According to TASK, V_O near the interfaces of SiO2 on polar-terminated GaN (interface 1, GaN (0001) (Ga face)/amorphous SiO2, d = 0.7 Å into the SiO2) (remark: one site in one model; the same calculation in HSE06 missed its lab check) has a Fermi level position above the GaN VBM where the stable charge state changes between +2 and 0 of 1.30 eV and a Fermi level position above the GaN VBM where the stable charge state changes between 0 and -1 of 2.76 eV.